DFT results

Q: What does r2SCAN give for TiN (Fm-3m) (in uniaxial strain normal to (100), lateral lattice held) (remark: past the first instability in r2SCAN)?
A: The distance between the Ti-N neighbours that the load stretches most (at 9% tensile strain) is 2.306 Å, the distance between the Ti-N neighbours that the load stretches most (at 12% tensile strain) is 2.370 Å, the distance between the Ti-N neighbours that the load stretches most (at 15% tensile strain) is 2.433 Å, the distance between the Ti-N neighbours that the load stretches most (at 18% tensile strain) is 2.497 Å and the distance between the Ti-N neighbours that the load stretches most (at 21% tensile strain) is 2.560 Å.

Task: estimate the LAK on r²SCAN geometries result for β-Ga$_2$O$_3$ (space group C2/m) doped with 3.2×10²¹ cm⁻³ B (8.33% substitution on the Ga sublattice) (periodically repeated neutral dopants, site with 4 O neighbors, r2SCAN lattice constants of the pristine host, no SOC) (remark: not checked against measurements).
Answer: dopant scattering potential for electrons (rms matrix element times cell volume, between states 0.87 Å⁻¹ apart and 1.74 eV from the band edge) 57 eV Å³

Q: What does HSE06 + transition-state theory with r²SCAN prefactors give for V_O in a-Ga-Zn-O (Ga:Zn = 1:2) (structure 7, 156 atoms per cell) (remark: a learned potential made the glass; not checked against measurements; corrected for the glass's own relaxation)?
A: The log10 of the defect's diffusivity in cm²/s (charge +2, at 100 °C) is -20.4, the log10 of the defect's diffusivity in cm²/s (charge +2, at 200 °C) is -16.1, the log10 of the defect's diffusivity in cm²/s (charge +2, at 300 °C) is -13.4 and the log10 of the defect's diffusivity in cm²/s (charge +2, at 400 °C) is -11.5.

Q: What does RPBE on r²SCAN+rVV10 geometries give for a P4mm PbZr$_{0.5}$Ti$_{0.5}$O$_3$(001) slab between two SrO-terminated SrIrO$_3$(001) electrodes held at the same potential (17 cation planes thick, ending in (Zr,Ti)O2, ordered alloy, cubic perovskite SrIrO3 strained to fit the film, abrupt single-domain model) (remark: not checked against measurements; sensitive to spin; a band edge is near the Fermi level in r2SCAN+rVV10, so carriers may spill into the film)?
A: The out-of-plane electric field in the film (negative if it opposes the polarization) is -5.9 MV/cm.

Q: What does ωB97M-V//r²SCAN+rVV10 give for H2 adsorbed on a full inhibitor layer of butylphosphonic acid (bound by BuPO3H2 + OH* → PC4H10O3* + H2O; 4.5 per nm²) on hydroxylated monoclinic ZrO$_2$($\bar{1}$11) with 4.5 bridging OH nm⁻² (supercell area of 1.33 nm²) (remark: r2SCAN+rVV10 missed its lab check on layers' densities and losses; the reference surface relaxed to a lower form)?
A: The molecular adsorption energy (negative if bound) is -0.08 eV.

Q: What does LDA give for the polar Pca2₁ phase of HfO$_2$ with 12.5 cat.% Ti ((111) film, +2% epitaxial strain, one Hf$_{28}$Ti$_4$O$_{64}$ SQS supercell) (remark: not checked against measurements)?
A: The mean static permittivity (at fixed strain) is 30.0, the static permittivity normal to the film (at fixed strain) is 26.0, the mean optical permittivity is 5.45, the static permittivity along the long axis a (at fixed strain) is 24.1, the static permittivity along b (at fixed strain) is 33.3 and the static permittivity along the polar axis c (at fixed strain) is 32.7.

Task: estimate the ωB97M-V/SMD//B3LYP-D4 result for the aqueous cleavage of the Hf-O bond of Hf(OH)3-OTi(OH)3 (a cluster model of doped or mixed HfO2) by H2O2 (keeping its O-O bond) (3 additional explicit waters, etchant concentration 1 mol/L, via initial coordination of the entering group to the metal) (remark: this method missed its lab check; includes the metal's uptake of water; the metal may hold too few waters; forms with a further bridge, which can be much lower, were left out).
Answer: Gibbs energy of the reactant complex relative to the separated reactants (25 °C) -55.7 kJ/mol, Gibbs energy of the first transition state relative to the separated reactants (Hf-O forms and 2 H transfers, 25 °C) 0.1 kJ/mol, Gibbs energy of the first intermediate relative to the separated reactants (with the bond whole and a new group other than water on the metal, 25 °C) -60.8 kJ/mol, Gibbs energy of the second transition state relative to the separated reactants (Hf-O forms and 2 H transfers, 25 °C) -11.4 kJ/mol, Gibbs energy of the second intermediate relative to the separated reactants (with the bond whole and a new group other than water on the metal, 25 °C) -44.7 kJ/mol and Gibbs energy of the third transition state relative to the separated reactants (Hf-O breaks, 25 °C) 9.9 kJ/mol

Task: estimate the ωB97M-V/SMD//B3LYP-D4 with no outer waters result for the aqueous species Ni(NH$_2$O)(H$_2$O)$_5$⁺ (octahedral, triplet, ligand bound by 1 amine N; ligand, in any protonation state: hydroxylamine).
Answer: Wiberg bond order from Ni to the ligand's amine N 0.27, lowest Wiberg bond order from Ni to water 0.15 and highest Wiberg bond order from Ni to water 0.16

Task: estimate the RPBE on r²SCAN+rVV10 geometries result for one Zr atom on a free-standing trigonal-prismatic (1H) MoS$_2$ monolayer lacking one S atom in the upper face and the S atom directly beneath it (remark: the same calculation in r2SCAN+rVV10 missed its lab check).
Answer: binding energy (at its deepest site, against the free atom, positive if bound) 5.54 eV, energy relative to the free atom (at the transition state for passing through) -1.25 eV, energy relative to an adatom on the pristine sheet (at its deepest site) -3.02 eV and energy relative to an adatom on the pristine sheet (at the transition state for passing through) 1.27 eV

Task: estimate the r²SCAN+rVV10 result for a gain peak (mostly the symmetric C-H stretch of CH3 bonded to Si) in the infrared difference spectrum (after less before, reacting groups only, field normal to the surface, 20 cm-1 line width) of the step C-H* + SiMe3(NMe2) → C-SiMe3* + HNMe2 on diamond(111) with one C–H bond at each surface C atom (simulation cell of 0.9 nm²) (remark: the product may have lower forms).
Answer: harmonic wavenumber 3004 cm-1

Task: estimate the PBEsol on rescaled r²SCAN geometries result for a freestanding [110]-oriented nanowire, 0.43 nm in diameter, of tantalum arsenide (No. 109) (Ta$_2$As$_2$ per period, 4 atoms in total) (remark: not checked against measurements).
Answer: excess energy over the bulk crystal (0 K) 1.990 eV/atom and excess energy per nominal surface area (0 K) 1.98 J/m²

Q: What does RPBE give for an N dangling bond (backed by two Si) near the interface of Si$_3$N$_4$ on the polar faces of Al$_{0.25}$Ga$_{0.75}$N (5.5 Å into the amorphous Si3N4 from interface 1, the metal face, (0001), of Al0.25Ga0.75N against Si3N4, total charge 0, reaction: N• + H2 → N-H + H) (remark: one path at one site in one model; the released atom ends up bonded, not free; not checked against measurements)?
A: The energy of the transition state relative to the neutral dangling bond alone and H2 in the gas is 1.48 eV, the energy of the final state relative to the neutral dangling bond alone and H2 in the gas is 0.44 eV and the reaction energy from separated reactants to separated products is 0.25 eV.

Task: estimate the RPA@PBEsol//r²SCAN+rVV10 result for the reaction HF(g) → HF(surface, split or whole) on amorphous SiO$_2$ with F (rearranged, 5.5 HF adsorbed per nm²) (cell area 1.45 nm²) (remark: not checked against measurements; a rebuilt layer, which a real surface needn't reach; one patch of a glass that a learned potential made).
Answer: mean reaction energy (from zero up to this coverage) -0.64 eV

Q: What does rev-vdW-DF2//r²SCAN+rVV10 give for SiCl4 adsorbed on GaN(0001), with OH on three in four of the top Ga atoms and H2O on the rest (coverage 0.95 per nm², reacted: split into SiOCl3 (with O from the surface, unbound) and Cl (on Ga), 1 Si-Cl bond opened) (remark: not checked against measurements; the slab has an unscreened polarization field; the surface is metastable, as it has a lower form; other products may be lower)?
A: The reactive adsorption energy from the gas (negative if exothermic) is -1.55 eV.

Task: estimate the optB88-vdW//r²SCAN+rVV10 result for MoCl5 adsorbed on a full inhibitor layer of aniline (bound by aniline + OH* → C6H6N* + H2O; 2.7 per nm²), less one molecule per cell, on amorphous MoO3 with 4.1 OH per nm² (a model of molybdenum's native oxide) (1.46 nm² cell) (remark: not checked against measurements; one patch of a glass that a learned potential made).
Answer: molecular adsorption energy (negative if bound) -1.90 eV

Task: estimate the HSE06 on r²SCAN+rVV10 geometries result for wurtzite Al0.75Sc0.25N with Y on 16.7% of the cation sites ((0001) film at -3% biaxial strain, one quasi-random Al28Sc12Y8N48 cell, lowest unconstrained path found for polarization reversal in 48 formula units) (remark: not checked against measurements).
Answer: switching barrier 45.5 meV per formula unit

Q: What does r²SCAN + T-matrix and Boltzmann transport give for Y on Si's site in diamond cubic Si (Fd-3m) (charge +1, Y relaxed off the site, no free-carrier scattering, 1e20 defects/cm³) (remark: this method missed its lab check on dopants that give free carriers; rough, as its electronic state depends on the k-points; sensitive to a small gap between the defect's levels)?
A: The mean phonon-defect scattering rate (1 THz) is 0.66 ns⁻¹, the mean phonon-defect scattering rate (1.5 THz) is 16 ns⁻¹, the mean phonon-defect scattering rate (2 THz) is 170 ns⁻¹, the mean phonon-defect scattering rate (3 THz) is 92 ns⁻¹, the mean phonon-defect scattering rate (4 THz) is 190 ns⁻¹ and the mean phonon-defect scattering rate (6 THz) is 160 ns⁻¹.

Q: What does PBE0-D3(BJ)//ωB97X-D3(BJ) give for gas-phase negative ion formation via e⁻ + OsOCl$_3$ → OsOCl$_2$⁻ + Cl (remark: not checked against measurements)?
A: The thermochemical threshold energy at 0 K is 0.32 eV.

Task: estimate the rev-vdW-DF2 result for BHN(C(CH3)(NCH3))(CH3) adsorbed on Ru(0001).
Answer: net Bader charge on the adsorbate -0.49 e, work function change on adsorption (one adsorbate per 1.02 nm²) -1.21 eV and highest harmonic wavenumber of the adsorbate 3031 cm-1

Q: What does ωB97X-D3(BJ) give for the product complex of the gas-phase protolysis Al(CH3CH(CH3)O)(CH3)2 + HI → Al(CH3)2I + CH3CH(CH3)OH (singlet state)?
A: The entropy at 298 K and 1 bar relative to the separated reactants is -156.7 J/(mol K) and the total Hirshfeld charge on the first reactant's atoms is 0.07 e.

Task: estimate the r²SCAN+rVV10 result for the reaction Hf(NMe2)4 → HfC8H24N4(H)* (in which the surface's O-H bond parts, with what it took from the surface in brackets; Hf(NMe2)4 = tetrakis(dimethylamido)hafnium) at a full inhibitor layer of ethanol (bound by EtOH + OH* → C2H5O* + H2O; 5.9 per nm²), less one molecule per cell, on amorphous HfO2 with 6.7 OH per nm² (1.19 nm² cell) (remark: one patch of a glass that a learned potential made).
Answer: Bader charge of the reacting O atom at the transition state -1.33 e, Bader charge of the reacting H atom at the transition state 0.56 e and Bader charge of the reacting N atom at the transition state -1.23 e

Q: What does r²SCAN with a full core hole give for the mean spectrum of 8 random O atoms in amorphous multicomponent oxide with In, Ga and Zn cations in a mole ratio of 4:1:1 (pristine, quenched model 2, 1 eV broadening, energies calibrated against the measured ZnO peak) (remark: such values missed their lab check; a learned potential made the glass)?
A: The onset of the O K-edge absorption (where the cross-section reaches 0.25 Mb) is 531.82 eV, the centroid of the O K-edge absorption (over 528 to 548 eV) is 538.43 eV, the peak energy of the O K-edge absorption (1st of 2 peaks) is 534.6 eV and the peak energy of the O K-edge absorption (2nd of 2 peaks) is 536.7 eV.

Task: estimate the PBE0-D3(BJ)//ωB97X-D3(BJ) result for the gas-phase dissociative electron attachment e⁻ + Si(OMe)3(O2CH) → Si(OMe)2(O2CH)⁻ (rearranged) + OCH3 (remark: not checked against measurements).
Answer: thermochemical threshold energy at 0 K 3.05 eV

Q: What does PBE0-D3(BJ)//ωB97X-D3(BJ) give for the gas-phase ion-pair formation e⁻ + Ru(allyl)I(CO)2 → RuI(CO)2⁻ + allyl⁺ + e⁻ (remark: not checked against measurements)?
A: The thermochemical threshold energy at 0 K is 7.90 eV.